Computed values

Compound; Case; Functional; Remark; ¹⁷O NMR quadrupolar coupling parameter C_Q [MHz]
reduced-density amorphous InGaZnO₄ (ρ = 4.75 g cm⁻³); "O atom (bonded to 2 In and 2 Zn; 3.82 Å from the defect) at an O vacancy holding two H (charge +2; as one H on metal and a hydroxyl; the missing O was bonded to 1 In, 1 Ga and 1 Zn; nearest metals Ga at 1.8 Å, In at 2.1 Å, Zn at 2.6 Å, Ga at 3.1 Å and Zn at 3.8 Å)"; HSE06 on r²SCAN geometries; "such values missed their lab check; a learned potential made the glass"; -3.77